Calculated properties

the aqueous cleavage of the Si-Si bond of SiH(OH)-SiH2 in the ring SiH(OH)(SiH2)3 (a cluster model of amorphous silicon) by HF, 3 further explicit waters, etchant at 1 mol/L, associative path; r2SCAN-D4/SMD//B3LYP-D4 (remark: this method missed its lab check; in ωB97M-V/SMD it lies below a neighboring minimum, so is no barrier from that side); TS3 free energy referenced to the free reactants (H transfer, 25 °C): 3.6 kJ mol⁻¹
the aqueous cleavage of the Si-O bond of SiF3-OSiH3 (a cluster model of SiO2) by HF, 3 further explicit waters, etchant at 1 mol/L, associative path; ωB97M-V/SMD//B3LYP-D4 (remark: this method missed its lab check; in ωB97M-V/SMD it lies below a neighboring minimum, so is no barrier from that side); TS3 free energy referenced to the free reactants (H transfer, 25 °C): 5.1 kJ mol⁻¹
aqueous-phase scission of the silicon–oxygen bond in Si(OH)₂F-OSiH₃ (a molecular model for SiO₂) by HF, no further explicit waters, etchant at 1 mol/L, associative path; r2SCAN-D4/SMD//B3LYP-D4 (remark: this method missed its lab check; in ωB97M-V/SMD it lies below a neighboring minimum, so is no barrier from that side; the vibrations don't confirm a saddle); relative Gibbs energy of TS3 (Si-O scission, 25 °C, separated reactants = 0): 18.6 kJ mol⁻¹
Si–H bond scission by OH⁻(aq) in the SiGe model cluster SiH(GeH₃)F–H, microsolvated by 3 extra waters, 1 mol/L etchant, associative route; r2SCAN-D4/SMD//B3LYP-D4 (remark: this method missed its lab check; in ωB97M-V/SMD it lies below a neighboring minimum, so is no barrier from that side); TS3 free energy referenced to the free reactants (H transfer, 25 °C): -2.2 kJ mol⁻¹
Si–N bond cleavage in the silicon oxynitride cluster model Si(NHSiH₃)(OSiH₃)(OH)-NHSiH₃ by OH⁻ in aqueous solution, microsolvated by 3 extra waters, 1 mol/L etchant, associative route; LC-ωPBE-D3(BJ)/SMD//B3LYP-D4 (remark: this method missed its lab check; in ωB97M-V/SMD it lies below a neighboring minimum, so is no barrier from that side); relative Gibbs energy of TS3 (Si-N scission, 25 °C, separated reactants = 0): 38.6 kJ mol⁻¹
reaction of H₃O⁺(aq) with the SiO₂ model cluster Si(OH)₃-OSi(OH)₃ that hydrolyzes the Si–O bond, microsolvated by 4 extra waters, 1 mol/L etchant, associative route; PBE0-D3(BJ)/SMD//B3LYP-D4 (remark: this method missed its lab check; in ωB97M-V/SMD it lies below a neighboring minimum, so is no barrier from that side; a structure keeps a stray imaginary mode; probably too high, as the hydronium must stay beside the bond); TS3 free energy referenced to the free reactants (H transfer, 25 °C): 72.8 kJ mol⁻¹
the aqueous cleavage of the Si-O bond of SiF3-OSi(OSiH3)3 (a cluster model of SiO2) by HF2⁻, 3 further explicit waters, etchant at 1 mol/L, associative path; PBE0-D3(BJ)/SMD//B3LYP-D4 (remark: this method missed its lab check; in ωB97M-V/SMD it lies below a neighboring minimum, so is no barrier from that side); TS3 free energy referenced to the free reactants (H transfer, 25 °C): -32.4 kJ mol⁻¹
the aqueous cleavage of the Si-Si bond of SiH2(OH)-SiH2SiH3 (a cluster model of silicon) by HF, 3 further explicit waters, etchant at 1 mol/L, associative path; LC-ωPBE-D3(BJ)/SMD//B3LYP-D4 (remark: this method missed its lab check; in ωB97M-V/SMD it lies below a neighboring minimum, so is no barrier from that side); TS3 free energy referenced to the free reactants (H transfer, 25 °C): 70.6 kJ mol⁻¹
the aqueous cleavage of the Si-H bond of Si(GeH3)2(SiH3)-H (a cluster model of SiGe) by OH⁻, 3 further explicit waters, etchant at 1 mol/L, associative path; ωB97M-V/SMD//B3LYP-D4 (remark: this method missed its lab check; in ωB97M-V/SMD it lies below a neighboring minimum, so is no barrier from that side); TS3 free energy referenced to the free reactants (H transfer, 25 °C): 58.8 kJ mol⁻¹
aqueous-phase scission of the germanium–oxygen bond in GeF₃-OGe(OH)₃ (a molecular model for GeO₂) by HCl, associative mechanism, 3 additional explicit waters, preformed etchant complex at 1 mol/L; ωB97M-V/C-PCM//B3LYP-D4 (remark: this method missed its lab check; in ωB97M-V/SMD it lies below a neighboring minimum, so is no barrier from that side); TS3 free energy referenced to the free reactants (H transfer, 25 °C): -33.9 kJ mol⁻¹
aqueous reaction between HF and Si(CH₂SiH₃)₂(OH)-CH₂SiH₃ (a cluster analogue of SiC or SiCO) that breaks the Si–C linkage, 3 extra explicit H2O, [etchant] = 1 M, dissociative mechanism; PBE0-D3(BJ)/SMD//B3LYP-D4 (remark: this method missed its lab check; no saddle was found, so a constrained structure stands in for it); ΔG of TS3 vs. separated reactants (Si-F bond forming, 3 H transfers, 25 °C): 124.5 kJ mol⁻¹
the aqueous cleavage of the Si-N bond of SiF3-NHSiH3 (a cluster model of silicon nitride) by water (helped by HF), 3 further explicit waters, etchant at 1 mol/L, associative path; DLPNO-CCSD(T)/CBS//B3LYP-D4 plus ωB97M-V/SMD solvation (remark: this method missed its lab check; no saddle was found, so a constrained structure stands in for it); relative Gibbs energy of TS3 (Si-N scission, 25 °C, separated reactants = 0): 10.1 kJ mol⁻¹
rupture of the silicon–oxygen bond of SiF₃–OB(OH)₂, a molecular model of borosilicate glass, through H₃O⁺-mediated acid hydrolysis in water, microsolvated by 3 extra waters, 1 mol/L etchant, associative route; PBE0-D3(BJ)/SMD//B3LYP-D4 (remark: this method missed its lab check; in ωB97M-V/SMD it lies below a neighboring minimum, so is no barrier from that side; probably too high, as the hydronium must stay beside the bond); TS3 free energy referenced to the free reactants (H transfer, 25 °C): 55.8 kJ mol⁻¹
reaction of the OH⁻ anion with GeHF₂–SiH₃ (model compound for SiGe) that cleaves the Ge–Si linkage in water, microsolvated by 3 extra waters, 1 mol/L etchant, associative route; ωB97M-V/C-PCM//B3LYP-D4 (remark: this method missed its lab check; in ωB97M-V/SMD it lies below a neighboring minimum, so is no barrier from that side); TS3 free energy referenced to the free reactants (H transfer, 25 °C): 73.5 kJ mol⁻¹
the aqueous cleavage of the Si-N bond of Si(NH2)2(OH)-NHSiH3 (a cluster model of silicon nitride) by water (helped by NH4⁺), 3 further explicit waters, etchant at 1 mol/L, associative path; r2SCAN-D4/SMD//B3LYP-D4 (remark: this method missed its lab check; in ωB97M-V/SMD it lies below a neighboring minimum, so is no barrier from that side); TS3 free energy referenced to the free reactants (H transfer, 25 °C): -13.2 kJ mol⁻¹
the aqueous cleavage of the Si-H bond of Si(GeH3)3-H (a cluster model of SiGe) by OH⁻, 3 further explicit waters, etchant at 1 mol/L, associative path; r2SCAN-D4/SMD//B3LYP-D4 (remark: this method missed its lab check; in ωB97M-V/SMD it lies below a neighboring minimum, so is no barrier from that side); TS3 free energy referenced to the free reactants (H transfer, 25 °C): 48.3 kJ mol⁻¹